{"compound": "dissociative electron capture by gaseous RuBr2(CO) to give RuBr(CO) + Br⁻", "method": "ωB97M-V//ωB97X-D3(BJ)", "remark": "not checked against measurements; a ground state's spin is unsure", "thermochemical threshold energy at 0 K [eV]": -0.41}
{"compound": "amorphous ternary oxide containing indium and zinc in a mole ratio of 1 to 2", "system": "O atom (bonded to 4 Zn at 1.91 to 2.01 Å), defect-free, quenched sample 2", "method": "r²SCAN", "remark": "such values missed their lab check; a learned potential made the glass", "quadrupole coupling C_Q of ¹⁷O [MHz]": 1.81, "field-gradient asymmetry η": 0.22}
{"compound": "Mg at the Σ9 (114)[1-10] symmetric tilt grain boundary in bcc Mo", "system": "substituting for Mo, 4.75 solute atoms per nm²", "method": "r2SCAN + Landauer transport", "remark": "this method missed its lab check on pure metals' clean boundaries; may not be converged", "specific resistance added to the clean boundary's [fΩ m²]": 0.25, "specific resistance [fΩ m²]": 1.14, "mean electron reflection probability [%]": 58.4, "Landauer conductance per area [×10¹⁵ S/m²]": 0.5117}
{"compound": "beta-Si3N4", "space_group": "#176", "system": "(Si_N + v_N) complex, on the N site with 3 Si neighbours at a mean 1.73 Å and the N site with 3 Si neighbours at a mean 1.74 Å, net spin 0 μB at charge 0 and 1 μB at charge -1, in a metastable form at charge -1", "method": "HISS + one-dimensional multiphonon theory with HSE06 coupling", "remark": "one charge is never the lowest (negative U); depends on where the coupling is taken; such values missed their lab check badly, and real capture can be far faster", "direct multiphonon capture cross-section at 300 K (electron capture at charge 0) [cm²]": 2.9e-22}